First-principles data

Formula  System  Theory  Remark  Result
gas-phase reaction Ga(OMe)3 + HF → GaF(OMe)2 + MeOH  -  ωB97M(2)//PBE0-D3(BJ)  not checked against measurements  reaction enthalpy at 298 K -26.2 kJ mol⁻¹
the gas-phase reaction SiH3CH2CHCH2 → CH2CCH2 + SiH4  -  PBE0-D3(BJ)  not checked against measurements  reaction enthalpy at 298 K 164.9 kJ mol⁻¹; ΔrS at 298 K, 1 bar 124 J/(mol K)
the gas-phase reaction CH3C(CH2)CH3 → CH3C(CH2)CH2 + H  -  r2SCAN-D4//PBE0-D3(BJ)  -  reaction enthalpy at 298 K 346.5 kJ mol⁻¹
gas-phase reaction Ni(MeCp)2 + H2 → Ni(MeCp)H + MeCpH  -  CCSD(T)//PBE0-D3(BJ)  not checked against measurements; a large T1 diagnostic; the program warned about an electronic state  reaction enthalpy at 298 K 193.9 kJ mol⁻¹
the gas-phase ligand exchange In(CH3)3 + AlH3 → InH(CH3)2 + AlH2(CH3)  -  r2SCAN-D4//ωB97X-D3(BJ)  not checked against measurements  enthalpy of reaction at 298 K -28.2 kJ mol⁻¹
reaction SiH(CH3)3(g) + Si2H6(g) → CH3SiH(CH3)SiH3(g) + SiH3CH3(g)  -  PW6B95-D3(BJ)//ωB97X-D3(BJ)  not checked against measurements  enthalpy of reaction at 298 K 6.0 kJ mol⁻¹
gas-phase reaction Sn(iPr)(NMe2)3 + HF → SnF(NMe2)3 + C3H8  -  PBE0-D3(BJ)  not checked against measurements  reaction enthalpy at 298 K -81.5 kJ mol⁻¹; molar reaction entropy Δ_rS_m at 298 K and 1 bar 34 J/(mol K)
gas-phase reaction tmeda → CH3N(CH3)CHCH2 + HN(CH3)2  tmeda: tetramethylethylenediamine  RPBE//PBE0-D3(BJ)  not checked against measurements  reaction enthalpy at 298 K -0.5 kJ mol⁻¹
the gas-phase reaction Al(CH3CH(CH2)CH3)2(iPr-amd) → Al(CH3CH(CH3)NC(CH3)NCHCH3)(CH3CH(CH2)CH3)2 + CH3  iPr-amd: N,N'-diisopropylacetamidinate  rev-vdW-DF2//PBE0-D3(BJ)  not checked against measurements  reaction enthalpy at 298 K 300.7 kJ mol⁻¹
homogeneous gas reaction WOCl4 + CH3 → WOCl3 + CH3Cl (abstraction route)  -  r2SCAN-D4//ωB97X-D3(BJ)  the same calculation in ωB97M-V missed its lab check on transition metals' reaction enthalpies; strong spin-orbit coupling is left out  enthalpy of reaction at 298 K -28.6 kJ mol⁻¹
gas-phase reaction CH3NHCN → CH2NCN + H2  -  rev-vdW-DF2//PBE0-D3(BJ)  not checked against measurements  reaction enthalpy at 298 K 107.9 kJ mol⁻¹
gas-phase reaction RhBr3 + NH3 → RhBr2(NH2) + HBr  -  r2SCAN-D4//PBE0-D3(BJ)  not checked against measurements; a ground state's spin is unsure  reaction enthalpy at 298 K 32.5 kJ mol⁻¹
gas-phase reaction S(OtBu)2 → S(OH)(OtBu) + Me2C=CH2  -  r2SCAN-D4//PBE0-D3(BJ)  not checked against measurements  reaction enthalpy at 298 K 79.9 kJ mol⁻¹
the gas-phase reaction Zn(C2H5)Br → ZnBr + C2H5  -  CCSD(T)//PBE0-D3(BJ)  not checked against measurements  reaction enthalpy at 298 K 301.5 kJ mol⁻¹
gas-phase ligand substitution of ZrCl4 with SiH3N(CH3)2, giving Zr(N(CH3)2)Cl3 and releasing SiH3Cl  -  CCSD(T)//ωB97X-D3(BJ)  not checked against measurements  enthalpy of reaction at 298 K 13.2 kJ mol⁻¹
the gas-phase reaction Pb(OiPr)2 → Pb(OH)(OiPr) + propene  -  ωB97M-V//PBE0-D3(BJ)  not checked against measurements  reaction enthalpy at 298 K 57.4 kJ mol⁻¹; reaction free energy at 298 K and 1 bar 4 kJ mol⁻¹; reaction free energy at 500 K and 1 bar -35 kJ mol⁻¹; reaction free energy at 700 K and 1 bar -75 kJ mol⁻¹
gas-phase HCl activation by Ru(dmbd)(CO)2 to form the oxidative addition product RuH(dmbd)Cl(CO)2  dmbd: 2,3-dimethylbutadiene  PBE0-D3(BJ)//ωB97X-D3(BJ)  the same calculation in ωB97M-V missed its lab check on transition metals' reaction enthalpies; a species has a lower, rearranged form; the path may end in a higher isomer of the product  enthalpy of reaction at 298 K -96.2 kJ mol⁻¹
gas-phase reaction RuCl2(CO)3 → RuCl(CO)3 + Cl  -  rev-vdW-DF2//PBE0-D3(BJ)  not checked against measurements  reaction enthalpy at 298 K 327.5 kJ mol⁻¹
gas-phase reaction WBr5 + NH3 → WBr4(NH2) + HBr  -  ωB97M(2)//PBE0-D3(BJ)  not checked against measurements; spin-orbit coupling is treated only roughly  reaction enthalpy at 298 K -4.6 kJ mol⁻¹
the gas-phase reaction As(OiPr)3 + H2O → As(OH)(OiPr)2 + iPrOH  -  ωB97M-V//PBE0-D3(BJ)  not checked against measurements  reaction enthalpy at 298 K 4.0 kJ mol⁻¹; reaction free energy at 298 K and 1 bar -7 kJ mol⁻¹; reaction free energy at 500 K and 1 bar -16 kJ mol⁻¹; reaction free energy at 700 K and 1 bar -26 kJ mol⁻¹
the gas-phase reaction In(NEtMe) → In(NHMe) + C2H4  -  ωB97M(2)//PBE0-D3(BJ)  not checked against measurements  reaction enthalpy at 298 K 86.4 kJ mol⁻¹
the gas-phase oxidative addition Ru(CH2CHCHCH2)(CO)2 + SiH2Cl2 → RuH(CH2CHCHCH2)(SiHCl2)(CO)2  -  ωB97M-V//ωB97X-D3(BJ)  this method missed its lab check on transition metals' reaction enthalpies; a species has a lower, rearranged form; the path may end in a higher isomer of the product  enthalpy of reaction at 298 K -127.2 kJ mol⁻¹; Gibbs free energy of reaction at 100 °C and 1 bar -57.2 kJ mol⁻¹; Gibbs free energy of reaction at 200 °C and 1 bar -37.9 kJ mol⁻¹; Gibbs free energy of reaction at 300 °C and 1 bar -18.7 kJ mol⁻¹; Gibbs free energy of reaction at 400 °C and 1 bar 0.3 kJ mol⁻¹
the gas-phase reaction Al(CH3)2Cl → Al(CH3)2 + Cl  -  CCSD(T)//PBE0-D3(BJ)  not checked against measurements  reaction enthalpy at 298 K 509.1 kJ mol⁻¹
gas-phase reaction SiMe3(OtBu) → SiMe3(OH) + Me2C=CH2  -  r2SCAN-D4//PBE0-D3(BJ)  not checked against measurements  reaction enthalpy at 298 K 57.9 kJ mol⁻¹
the gas-phase abstraction AlH(CH3)2 + NH2 → AlH(CH2)(CH3) + NH3  -  ωB97M-V//ωB97X-D3(BJ)  -  enthalpy of reaction at 298 K -36.6 kJ mol⁻¹; Gibbs free energy of reaction at 100 °C and 1 bar -35.0 kJ mol⁻¹; Gibbs free energy of reaction at 200 °C and 1 bar -35.0 kJ mol⁻¹; Gibbs free energy of reaction at 300 °C and 1 bar -35.0 kJ mol⁻¹; Gibbs free energy of reaction at 400 °C and 1 bar -35.2 kJ mol⁻¹
gas-phase reaction Al(CH3CH(CH2)CH3)2I → Al(CH3CH(CH2)CH3)(CH3CHCH2)I + CH3  -  optB88-vdW//PBE0-D3(BJ)  not checked against measurements  reaction enthalpy at 298 K 299.4 kJ mol⁻¹
gas-phase reaction V(iPr)4 → VH(iPr)3 + propene  -  r2SCAN-D4//PBE0-D3(BJ)  not checked against measurements  reaction enthalpy at 298 K 115.6 kJ mol⁻¹
gas-phase ligand exchange Cu(iPr-amd) + SiH2Cl2 → CuCl + SiH2ClN(C(CH3)(NCH(CH3)2))(CH(CH3)2)  iPr-amd: N,N'-diisopropylacetamidinate  PBE0-D3(BJ)//ωB97X-D3(BJ)  not checked against measurements  enthalpy of reaction at 298 K -52.5 kJ mol⁻¹
gas-phase reaction cyclo[CH(CH3)CH2CH2CH2CH2CH2] → cyclo[CH(CH3)CH2CH2CH2CHCH] + H2  -  r2SCAN-D4//PBE0-D3(BJ)  not checked against measurements  reaction enthalpy at 298 K 124.2 kJ mol⁻¹
gas-phase reaction Mo(cyclo[CH2CHCHCHCHCHCH])(CO)2 + Si(OH)(NH2)3 → MoH(cyclo[CH2CHCHCHCHCHCH])(OSi(NH2)3)(CO)2  second reactant: a molecular model of a silanol on nitride; surface modeled: silicon nitride  PW6B95-D3(BJ)//ωB97X-D3(BJ)  not checked against measurements  enthalpy of reaction at 298 K -52.4 kJ mol⁻¹
the gas-phase reaction Ta(tBu)Cl4 → TaHCl4 + Me2C=CH2  -  PBE0-D3(BJ)  not checked against measurements  reaction enthalpy at 298 K 93.5 kJ mol⁻¹; molar reaction entropy Δ_rS_m at 298 K and 1 bar 170 J/(mol K)
gas-phase reaction Ru(CH2CHCHCH2)(PhEt) → Ru(PhEt) + CH2CHCHCH2  PhEt: ethylbenzene  rev-vdW-DF2//PBE0-D3(BJ)  not checked against measurements  reaction enthalpy at 298 K 372.2 kJ mol⁻¹